* Ta<sub>2</sub>Ru<sub>3</sub>Co<sub>3</sub> (#25), Ga substitutional on Co (site 1 of 2), site fraction 1/12: optB88-vdW density of states within about 0.4 eV of the Fermi level 1.071 states/eV per atom
* Ca2CoTeO6 (P21/c), (010) surface, 11.2 Å film: HSE06 largest spin moment on one atom 2.999 μB
* Ta<sub>2</sub>VO<sub>6</sub> (#136), Mn substitutional on vanadium, site fraction 1/4: r2SCAN (remark: not the ground state) lattice constant a 4.772 Å, lattice constant c 9.155 Å, mean distance from the doped site to its 6 nearest neighbours 2.149 Å, change in volume per atom 0.498 %
* FeRh<sub>2</sub>Ge, slab cut parallel to the (100) plane, about 8 Å thick, orientation given in the ordered crystal's axes, with manganese in place of the outermost iron: HSE06 work function 4.39 eV